| Compound | Space group | Method | ρ [g/cm3] | Average nearest-neighbour interatomic distance [angstrom] | Lattice parameter along the a axis [angstrom] | Unit-cell edge length b [angstrom] | Unit cell dimension c [angstrom] | Conventional-cell β [deg] |
|---|---|---|---|---|---|---|---|---|
| AlTaS<sub>2</sub>Se<sub>2</sub> | Pm | r2SCAN+D3(BJ) | 5.574 | 2.454 | 5.942 | 3.491 | 6.177 | 91.37 |